Computed values

1. FeTl3Cl5 in Fmmm, manganese at the thallium position (9-fold site), 1/12 substitution: r2SCAN net magnetic moment of the simulation cell (spin only) 20 μ_B, maximum spin magnetic moment on a single atom 4.426 μ_B
2. ZnCu4Sr2Si3 in C222, arsenic at the silicon position (4-fold site), 1/9 substitution: OFR2 near-Fermi-level density of states (DOS, window half-width ≈ 0.4 eV) 0.410 states/eV per atom
3. Ta4Nb2Zr2SiGe3 in I4mm: MACE-MPA-0 (machine-learned potential) volume 17.9 Å3/atom
4. ZrHf2Ca3As6 in C2/m, neutral calcium vacancy defect (site 1 of 2), vs. pure elements, 36 atoms/cell: SevenNet-0 (machine-learned potential) defect formation energy 3.08 eV
5. Sn2AuPd9 in P4/mmm: r2SCAN near-Fermi-level density of states (DOS, window half-width ≈ 0.4 eV) 0.730 states/eV per atom
6. In4AuBa2Ge3 in P-4m2: PBEsol near-Fermi-level density of states (DOS, window half-width ≈ 0.4 eV) 0.390 states/eV per atom
7. Bi3Ga4SbS8 in R-3m: PET-OMat-S (machine-learned potential) C44 31.93 GPa, maximum phonon frequency at Γ (simulation cell) 231.7 cm⁻¹, alloy formation enthalpy from the R-3m parent compounds GaBiS2 and GaSbS2 1.411 meV per atom, VRH Poisson's ratio 0.313, polycrystalline P-wave velocity 3.796 km/s, transverse elastic wave velocity in the polycrystal 1.982 km/s
8. BaMg2MnSe4 in P21/m, neutral Mn vacancy, 32-atom cell, from the pure elements: PBEsol defect formation energy 0.95 eV
9. Tl2GeSe3 in P-1, vanadium at the germanium position, 1/6 substitution: r2SCAN energy of substitution -1.27 eV
10. TlSe-type KInS2 in I4/mcm, (100) surface, 15.4 Å film: LDA (remark: doubtful: it includes the strain energy of another functional's geometry) surface energy σ 0.30 J/m²
11. ScCoPt2 in P4/mmm: PBEsol+DMFT largest lasting magnetic moment of any d shell in the paramagnetic regime 1.339 μ_B, maximum instantaneous local moment of a d shell 1.748 μ_B, quasiparticle mass enhancement 1/Z 3.740
12. TaTi5C4Si2 in P-3m1, Hf substituting for Ti (site 1 of 3), 1 in 20: r2SCAN energy of substitution 0.18 eV
13. Y5CuGa4 in P4/mmm, (101) surface, 13.7 Å film: HISS (remark: doubtful: it includes the strain energy of another functional's geometry) surface energy σ 1.37 J/m²
14. (001) Ti5C4O surface in Immm, 15.2 Å thin film: BEEF-vdW work function φ 3.80 eV
15. SnAuSb2 in Cmmm: PBEsol heat of formation -0.06 eV/atom
16. CaNi2O5 in Pmmn, (100) surface, 5.4 Å film: vdW-DF2 magnetization M 0.25 μ_B/atom